Computed values

crystal, symmetry, method, film's extinction coefficient k at 365 nm, film's refractive index n at 365 nm
PbSc, P4/mmm, "r2SCAN, with independent particles", 2.80, 2.33
Bi3InO16Ta4, P2, "r2SCAN with the gap of HSE06, with independent particles", 0.00, 2.40
Sc2ZnGe2, P4/mbm, "r2SCAN, with independent particles", 2.72, 2.68
LaRuSi2, P21/m, "r2SCAN, with independent particles", 2.29, 2.77
LiMo2O4, Imma, "r2SCAN+U with the gap of HSE06, with independent particles", 0.17, 2.34
CoGeHf, Pnma, "r2SCAN, with independent particles", 2.16, 2.98
Bi2Pd3Sr, C2/m, "r2SCAN+rVV10, with independent particles", 2.27, 2.19
9R Li, R-3m, "r2SCAN, with independent particles", 1.63, 0.16
B6CaW2, Immm, "r2SCAN, with independent particles", 1.80, 2.69
BiMnO3, Pnma, "r2SCAN, with independent particles", 0.41, 2.99
GeHfMn, P-62m, "r2SCAN, with independent particles", 2.27, 2.77
O9Sc2Te3, P21/c, "r2SCAN with the gap of HSE06, with independent particles", 0.00, 2.15